Computed values

crystal & symmetry & system & theory & remark & E(A-step island) − E(B-step island) [meV] & energy of the A-step island relative to the B-step island, per interatomic spacing along the perimeter [meV] \\
\hline
Cu & Fm-3m & triangular 15-atom Cu islands on the (111) surface, unreconstructed, one layer high on the crystal's own sites, 6×6 cell, one bounded by A steps (square microfacets) and one by B steps (triangular microfacets) & RPBE on rescaled PBEsol geometries & not checked against measurements; includes the corners and the periodic images & 82.0 & 5.0 \\